[vdW-DF3-opt2] Ta2MoWSi2C6 (Cm), +1.2% equibiaxial strain in (001): computed band gap = 0.00 eV
[PET-OMat-S (machine-learned potential)] V12Ga2SiGe (Fm-3): E_form = -0.28 eV/atom
[r2SCAN+D3(BJ)] RbCdCl2Br (P4/mmm), +1% uniaxial strain along [001]: computed band gap = 2.11 eV
[r2SCAN+D3(BJ)] Sb2AsS2 (C2/m), +4.5% biaxial strain in the (100) plane: computed direct gap E_g,dir = 0.654 eV
[PET-OMat-S (machine-learned potential)] Ti2Nb2C3 (R-3m): G_VRH = 91.26 GPa, Young's modulus (Voigt–Reuss–Hill average) = 239.0 GPa, elastic constant C11 = 383.2 GPa, elastic constant C12 = 126.6 GPa, elastic constant C13 = 123.3 GPa, elastic constant C33 = 366.2 GPa
[MS1] Co4Ni3Ga (I4/mmm): net magnetic moment μ = 1.05 μB per atom
[DFT-HSE06] rhombohedral perovskite potassium niobium oxide, -4.5% equibiaxial strain in (11-20) (remark: doubtful): directionally averaged hole effective mass (harmonic mean) = 1.414 m0
[DFT-HSE06] Magnéli phase V9O17, +0.75% equibiaxial strain in (001) (remark: doubtful: the run may have ended in a false, metastable or unconverged electronic or spin state): computed band gap = 0.00 eV